Calculated properties

Calculations on Ga2AlP3 (Cc) with PBEsol+D3 yield a formation energy of -0.44 eV per atom.
Calculations on a two-dimensional (2D) nanosheet of NbWTeS3 with GGA-PBEsol yield a formation energy of -0.81 eV per atom.